Calculated properties

Compound, Symmetry, Case, Theory, Remark, Result
alpha-Ta2C, -, +3.38% shear strain between [1-100] and [0001], LDA, -, average Fermi velocity 3.977 10⁵ m/s; energy difference ΔE with respect to the unstrained lattice 5.479 meV per atom; shear stress component 3.582 GPa
Sr2CoGe, R3m, +1% uniaxial strain along [0001], PBEsol, doubtful, average Fermi velocity 2.621 10⁵ m/s